Calculated properties

compound; system; method; largest local magnetic moment (spin contribution) [Bohr magnetons]
double perovskite La2ZnRhO6; (010) slab, thickness t = 5.7 Å; r2SCAN; 0.526